At the PBEsol + Boltzmann transport level, LuCu2 (Imma) (remark: the same calculation in r2SCAN missed its lab check) shows a ρ_a(295 K), phonon-limited of 12.2 μΩ·cm, an electrical resistivity due to phonon scattering at 295 K, current along b of 19.1 μΩ·cm, a ρ_c(295 K), phonon-limited of 24.3 μΩ·cm and a direction-averaged phonon-limited resistivity at 295 K of 17.1 μΩ·cm.